We ran DD-PBE0 on HSE06 geometries on Mn_Ga–Al_Ga in wurtzite GaN (charge -1, spin 5/2, about C1 symmetry, nucleus: Ga with 4 N at 1.90 to 1.96 Å, 3.18 Å from the atom with the most spin) and found that its quadrupole coupling eQVzz/h of ⁶⁹Ga is -13.1 MHz and its net spin on the atom (in its Voronoi cell) is 0.011 electrons.